Computed values

the orthorhombic Zn$_3$PtBa(110) surface (Cmc2$_1$) (8.1 Å film) was studied in HSE06 hybrid DFT, where its calculated VBM–CBM gap equals 0.00 eV.